Formula & Space group & System & Functional & Density of states within about 0.4 eV of the Fermi level [states/eV per atom] & Spin polarisation near the Fermi level [%] & Net spin moment of the cell [μB] & Largest spin moment on one atom [μB] \\
\hline
VCl3 & P-31m & Va_V⁰, 24-atom supercell & rVV10 & 0.702 & 99.78 & 7 & 1.643 \\